First-principles data

1. adsorbate-free Cu(111), surface Cu atom (bonded to 9 Cu, and to Cl and Mo of the adsorbate; 0.2 Å above the adsorbate-free surface's top heavy atom; one of 2 alike) beside the adsorbed product of the step MoO2Cl2 → MoOCl2* + O*, coverage = 1.14/nm2: PBEsol ΔSCF on r2SCAN+rVV10 geometries (remark: its lab check passed, but had no case like this; not fully relaxed in its magnetic state; the product may have lower forms) core-level Cu 2p3/2 binding energy (from the Fermi level, calibrated to one measured line) 932.60 eV, core-level Cu 2p3/2 binding-energy shift (relative to the substrate's own line) -0.21 eV